According to HSE, a regular O atom near the interface of SiO2 on Si0.75Ge0.25(001) strained to Si (0.3 Å into the Si0.75Ge0.25 from interface 1, total charge +1, reaction: H in a bond of the channel → H on the interface's O) (remark: one path at one site in one model; more than one step, with one saddle converged; not checked against measurements) has an Ea,fwd of 1.70 eV and a reverse activation energy of 1.53 eV.